First-principles data

Crystal & Symmetry & System & Method & Remark & Result \\
\hline
orthorhombic Mg$_{2}$Cd$_{3}$S$_{4}$Se & Imm2 & - & HSE06 & - & a-axis length 4.142 Å; b-axis length 4.148 Å; c 29.11 Å; ρ 3.938 g/cm^3; nearest-neighbor distance averaged over all atoms 2.508 Å; shortest interatomic distance 2.462 Å \\
Ti4TaMo3C6 & P1 & - & PET-MAD-S 1.6 (machine-learned potential) & - & formation energy from the elements -0.65 eV/atom \\
(110) tetragonal MnFe$_{2}$F$_{8}$ surface & I-42m & film 10.0 angstroms in thickness & HSE06 & not the ground state & electron affinity (EA) 6.13 eV \\
(110) monoclinic Mo$_{5}$Ag surface & C2/m & film 7.7 angstroms in thickness & HISS & - & work function φ 3.90 eV \\